Computed values

## Br₂Cl₂HgK₂ (C2/m)
PET-OMat-S+D3(BJ) (machine-learned potential) results
ΔEf: -1.5 eV atom⁻¹

## ordered Fe₂Sb₀.₂₅As₀.₇₅ (I4mm)
SevenNet-l3i5 (machine-learned potential) results
remark: doubtful: it relaxed to a cell whose proportions differ from the given one's by over 8%
ΔEf: -0.1 eV atom⁻¹

## CaYB4 (P6/mmm), on the lattice of CaScB4
DFT-PBEsol results
calculated electronic band gap: 0.0 eV

## CdGaSbTe (R3m), +1.5% biaxial strain in the (0001) plane
DFT-r2SCAN results
remark: doubtful: the gap is so narrow that the bands may be crossed or inverted
calculated electronic band gap: 0.1 eV

## Cs₃CuRb₂Sb₂ (R3̄m), [0001], [112̄0] shear strain component = +1.5%
DFT (LDA) results
calculated electronic band gap: 0.7 eV

## NiRu₂Sc₃ (Cmmm)
PET-OMat-S (machine-learned potential) results
lowest optical-branch frequency at the BZ center (negative for an imaginary mode): 115.7 cm⁻¹

## chalcopyrite AgInTe₂, -0.8% (100) biaxial strain
MACE-MPA-0 (machine-learned potential) results
lowest optical-branch frequency at the BZ center (negative for an imaginary mode): 28.07 cm⁻¹

## hexagonal delafossite CuO₂Y, [0001] axis strained uniaxially by +0.8%
DFT-HSE06 results
calculated electronic band gap: 4.0 eV
lab value: unstrained CuO2Y (phase not stated): optical gap = 3.5 eV

## Ta6O (C2/m), +2.4% biaxial strain in the (001) plane
DFT-HSE06 results
calculated electronic band gap: 0.0 eV

## Al₂BGaN₄ (I4̄), -2% (001) biaxial strain
PET-MAD-S 1.6 (machine-learned potential) results
mean atomic volume: 9 Å³/atom

## B₂BrClO₆Sr₄ (P3m1), in the unit cell of Ba₄B₂O₆BrCl
DFT-HSE06 results
calculated electronic band gap: 4.5 eV

## CsFrIn₂S₄ (C2)
r2SCAN+D3(BJ) results
mean atomic volume: 34 Å³/atom

## GeZr (F4̄3m)
OFR2 results
ΔEf: 0.2 eV atom⁻¹

## Cd₃HgTe₆Zn₂ (P3m1), pressurized to 1 GPa
DFT-HSE06 results
mean atomic volume: 32 Å³/atom

## Cu₆IrSc (Fm3̄m)
PBEsol+SOC results
density of states within about 0.2 eV of the Fermi energy: 0.466 states/eV per atom

## BiK₂ScTe₄ (P2/m)
mBEEF results
hole conductivity effective mass (directional harmonic mean): 0.683 m_e

## wurtzite ZnO (P63mc), +3.6% shear strain between [1-100] and [11-20]
Tersoff (force field) results
E_strain: 2.142 meV atom⁻¹
tangential stress: 1.539 GPa

## BaPtSiSn₂ (I4mm)
PET-OMat-S (machine-learned potential) results
lowest optical-branch frequency at the BZ center (negative for an imaginary mode): 80.07 cm⁻¹

## AgAuSn8 (C222), -2% biaxial strain in the (100) plane
DFT-PBEsol results
density of states within about 0.2 eV of the Fermi energy: 0.469 states/eV per atom
average in-plane normal stress (+ tensile, − compressive): -1.730 GPa

## NNbTa (P4/nmm)
HISS+SOC results
mean atomic volume: 13 Å³/atom

## GaSb₃Zr₂ (P4̄m2)
SevenNet-0 (machine-learned potential) results
C44: 2.96 GPa
νH: 0.426
polycrystalline longitudinal elastic wave velocity vl: 3.850 km s⁻¹
transverse wave speed cT in a polycrystalline solid: 1.383 km s⁻¹
θD^el: 164.8 K

## YCuRh2C (P4/mmm)
DFT-PBEsol results
mean atomic volume: 14 Å³/atom

## CdMgS₂SeZn (C2)
r2SCAN-L results
remark: doubtful: it includes the strain energy of another functional's geometry
ΔEf: -1.0 eV atom⁻¹

## Ti2Pt3Ga (P4/mmm)
MACE-MPA-0 (machine-learned potential) results
modulus of rigidity (Hill average): 42.21 GPa
VRH-averaged elastic modulus E: 117.0 GPa
C11: 202.5 GPa
C12: 183.9 GPa
C13: 118.8 GPa
C33: 301.9 GPa